Calculated properties

When the reaction Ir(hfac)* + O* → Ir* + CF3C(O)2CHC(CF3)O* on Ir(100) (hfac: hexafluoroacetylacetonate) is calculated with harmonic transition-state theory on r2SCAN+rVV10//rev-vdW-DF2 (remark: the same calculation in rev-vdW-DF2 missed its lab check on barriers; only an estimate, as no saddle converged), the base-10 logarithm of the per-site forward rate constant in s⁻¹ at 200 °C and unit coverages is -3.7, the base-10 logarithm of the per-site forward rate constant in s⁻¹ at 300 °C and unit coverages is -0.7, the base-10 logarithm of the per-site forward rate constant in s⁻¹ at 400 °C and unit coverages is 1.4 and the log10 of the reverse rate coefficient in s⁻¹ per surface site at 300 °C, for unit coverages of the reacting species is 4.6.
When a surface Cu atom (bonded to 3 Cu, and to C of the adsorbate; 1.9 Å above the adsorbate-free surface's top heavy atom) beside the adsorbed product of the step AlMe* → Al* + Me* (earlier: AlMe3 monomer dissociates at its bond to Me, then the fragment gives Me to the face) on bare Cu(111) (coverage 1.14 per nm²) is calculated with RPBE ΔSCF on r2SCAN+rVV10 geometries (remark: its lab check passed, but had no case like this; the product may have lower forms), the binding energy of the Cu 2p3/2 photoemission line (zero at the Fermi level, calibrated using one measured line) is 932.13 eV and the ΔE_B(Cu 2p3/2) relative to the substrate line is -0.68 eV.